crystal & space group & case & theory & remark & result \\
\hline
clean Cu₂O(111) & - & C atom (bonded to H and 2 C, and to Cu of the surface) of intact adsorbed hexafluoroacetylacetone (enol), adsorbate coverage of 0.81 per nm² & r²SCAN+rVV10 & another termination may be more stable; the surface is metastable, as it has a lower form; includes a rearrangement of the slab; at best metastable, as a reacted form is lower & r(C-H) 1.09 Å; shortest C–C bond length 1.44 Å; longest C–C bond length 1.53 Å; distance from adsorbate C to the bonded surface Cu atom 1.99 Å; height along the surface normal, measured from the adsorbate-free slab's topmost heavy atom 1.2 Å \\
hydroxylated rutile SnO₂(110) with 4.7 terminal and 4.7 bridging OH per nm² & - & C atom (in CH4GaO; bonded to 3 H and Ga) of the adsorbed product of the step O-GaMe2* + H2O → O-GaMe(OH)* + CH4 (earlier: GaMe3 binds at O-H and loses Me as CH4), adsorbate coverage of 0.78 per nm² & r²SCAN+rVV10 & the product may have lower forms & r(C-H) 1.09 Å; r(C-Ga) 1.94 Å; height along the surface normal, measured from the adsorbate-free slab's topmost heavy atom 2.3 Å \\
bare α-Al2O3(1-102) & - & C atom (bonded to 3 H and C) of intact adsorbed acetic acid, coverage 0.82 per nm² & r²SCAN+rVV10 & at best metastable, as a reacted form is lower & r(C-H) 1.09 Å; bond length d(C-C) 1.50 Å; height along the surface normal, measured from the adsorbate-free slab's topmost heavy atom 2.6 Å \\
Mo(110) with half a monolayer of O adsorbed at three-fold hollows in a (2×1) pattern & - & C atom (in C4H10N; bonded to 3 H and C; C-C 1.52 Å) of reacted Hf(NEt2)4 (split into C12H30HfN3 (on O) and C4H10N (on Mo)), adsorbate coverage of 0.55 per nm² & r²SCAN+rVV10 & other products may be lower & r(C-H) 1.09 Å; height along the surface normal, measured from the adsorbate-free slab's topmost heavy atom 2.4 Å \\
bare Ge(100), with buckled dimers (p(2×2)) & - & C atom (bonded to H, 2 C and Ru; C-C 1.44 to 1.49 Å, C-Ru 2.22 Å; one of 2 alike) of intact adsorbed Ru(EtCp)2, coverage 0.78 per nm² & r²SCAN+rVV10 & partly dissociated, with a bond stretched by over 18% & r(C-H) 1.08 Å; height along the surface normal, measured from the adsorbate-free slab's topmost heavy atom 0.2 Å \\
Si(100)-(2×1), with one Cl on each dimer atom & - & C atom (in CH3; bonded to 3 H, and to Si of the surface) of reacted AlHMe2 (split into CH4AlCl (with Cl from the slab, on Cl) and CH3 (on Si)), coverage 0.85 per nm² & r²SCAN+rVV10 & other products may be lower & r(C-H) 1.09 Å; distance from adsorbate C to the bonded surface Si atom 1.87 Å; height along the surface normal, measured from the adsorbate-free slab's topmost heavy atom -0.1 Å \\
(0001) face of beta-Si₃N₄ bearing 6.0 NH₂ and 6.0 NH species per square nanometre & - & C atom (in a molecule with no bond to the surface; bonded to 3 H and C; one of 4 alike) of intact adsorbed Zr(NEtMe)4, adsorbate coverage of 0.67 per nm² & r²SCAN+rVV10 & - & r(C-H) 1.09 Å; bond length d(C-C) 1.53 Å; height along the surface normal, measured from the adsorbate-free slab's topmost heavy atom 2.9 Å \\
bare Cu(110) & - & C atom (in C2H6N; bonded to 3 H and N; one of 2 alike) of the adsorbed product of the step SiMe3(NMe2) → SiMe3* + NMe2*, coverage 0.93 per nm² & r²SCAN+rVV10 & the product may have lower forms & r(C-H) 1.10 Å; r(C-N) 1.46 Å; height along the surface normal, measured from the adsorbate-free slab's topmost heavy atom 2.5 Å \\
carbon & Fd3̄m & complex formed by an interstitial H atom and a C self-interstitial, Cs-symmetric defect, net charge 0 & HSE06 at r²SCAN's lattice & - & C-H bond distance at the defect site 1.014 Å \\
distorted, bare (100) slab of cubic TaN & - & C atom (bonded to 3 H and C; one of 6 alike) of intact adsorbed W(NtBu)2(NMe2)2, adsorbate coverage of 0.65 per nm² & r²SCAN+rVV10 & the thin slab distorts; the surface is metastable, as it has a lower form; at best metastable, as a reacted form is lower; a bond of the surface opens & r(C-H) 1.09 Å; bond length d(C-C) 1.54 Å; height along the surface normal, measured from the adsorbate-free slab's topmost heavy atom 5.8 Å \\
ZrO₂(1̄11) (monoclinic, hydroxylated, bridging OH at 4.5 nm⁻²) & - & C atom (bonded to H and 2 C; one of 4 alike) of intact adsorbed HfCp2Cl2, adsorbate coverage of 0.75 per nm² & r²SCAN+rVV10 & partly dissociated, with a bond stretched by over 18%; at best metastable, as a reacted form is lower; a bond of the surface opens & r(C-H) 1.08 Å; shortest C–C bond length 1.37 Å; longest C–C bond length 1.43 Å; height along the surface normal, measured from the adsorbate-free slab's topmost heavy atom 3.0 Å \\
bare Ir(111) & - & C atom (bonded to 2 H, N and C; C-N 1.46 Å, C-C 1.52 Å) of intact adsorbed Zr(NEtMe)4, coverage 0.63 per nm² & r²SCAN+rVV10 & - & r(C-H) 1.10 Å; height along the surface normal, measured from the adsorbate-free slab's topmost heavy atom 3.4 Å \\
fluorinated (111) surface of cubic bixbyite Y₂O₃ with 3.1 bridging F atoms per nm² & - & C atom (in C2H3O2; bonded to 3 H and C) of reacted acetic acid (split into C2H3O2 (on Y) and H (on O)), adsorbate coverage of 0.52 per nm² & r²SCAN+rVV10 & other products may be lower & r(C-H) 1.09 Å; bond length d(C-C) 1.50 Å; height along the surface normal, measured from the adsorbate-free slab's topmost heavy atom 2.5 Å \\
Al(111) (clean surface) & - & C atom (in CH2O; bonded to 2 H and O, and to Al of the surface) of the adsorbed product of the step OMe* → H2C=O* + H* (earlier: OMe is adsorbed alone), adsorbate coverage of 0.91 per nm² & r²SCAN+rVV10 & the product may have lower forms & r(C-H) 1.09 Å; r(C-O) 1.49 Å; distance from adsorbate C to the bonded surface Al atom 2.01 Å; height along the surface normal, measured from the adsorbate-free slab's topmost heavy atom 1.8 Å \\
Ni(111) (clean surface) & - & C atom (in C6H5CoO; bonded to H, 2 C and Co; one of 5 alike) of the adsorbed product of the step CoCp(CO)2 → Co(C5H5)(CO)* + CO*, adsorbate coverage of 1.20 per nm² & r²SCAN+rVV10 & the product may have lower forms & r(C-H) 1.08 Å; shortest C–C bond length 1.42 Å; longest C–C bond length 1.43 Å; r(C-Co) 2.10 Å; height along the surface normal, measured from the adsorbate-free slab's topmost heavy atom 3.1 Å \\
HfO₂(001) (monoclinic, hydroxylated, bridging OH at 7.6 nm⁻²) & - & C atom (in C5HF6O2; bonded to H and 2 C) of reacted hexafluoroacetylacetone (enol) (split into C5HF6O2 (on Hf) and H (on O)), adsorbate coverage of 0.95 per nm² & r²SCAN+rVV10 & other products may be lower & r(C-H) 1.08 Å; shortest C–C bond length 1.39 Å; longest C–C bond length 1.41 Å; height along the surface normal, measured from the adsorbate-free slab's topmost heavy atom 3.3 Å \\
α-cristobalite SiO2(101) with 4.9 single silanols per nm² & - & C atom (in C5HCuF6O2; bonded to H and 2 C) of the adsorbed product of the step O-H* + Cu(hfac)2 → O-Cu(hfac)* + Hhfac, coverage 0.61 per nm² & r²SCAN+rVV10 & the product may have lower forms & r(C-H) 1.08 Å; bond length d(C-C) 1.39 Å; height along the surface normal, measured from the adsorbate-free slab's topmost heavy atom 2.9 Å \\
bare In0.5Ga0.5As(110) & - & C atom (bonded to 3 H and O) of intact adsorbed MeOH, coverage 0.69 per nm² & r²SCAN+rVV10 & the alloy is an ordered stand-in & r(C-H) 1.09 Å; r(C-O) 1.44 Å; height along the surface normal, measured from the adsorbate-free slab's topmost heavy atom 2.1 Å \\
Pt(111) (clean surface) & - & C atom (bonded to H and 2 C, and to Pt of the surface) of intact adsorbed acetylacetone (enol), adsorbate coverage of 0.94 per nm² & r²SCAN+rVV10 & - & r(C-H) 1.09 Å; shortest C–C bond length 1.43 Å; longest C–C bond length 1.50 Å; distance from adsorbate C to the bonded surface Pt atom 2.16 Å; height along the surface normal, measured from the adsorbate-free slab's topmost heavy atom 2.1 Å \\
bare CoSi2(111), ending in a Si-Co-Si trilayer & - & C atom (bonded to H, 2 C and Ni; one of 6 alike) of intact adsorbed NiCp2, coverage 0.91 per nm² & r²SCAN+rVV10 & partly dissociated, with a bond stretched by over 18% & r(C-H) 1.08 Å; shortest C–C bond length 1.40 Å; longest C–C bond length 1.43 Å; r(C-Ni) 2.15 Å; height along the surface normal, measured from the adsorbate-free slab's topmost heavy atom 3.1 Å \\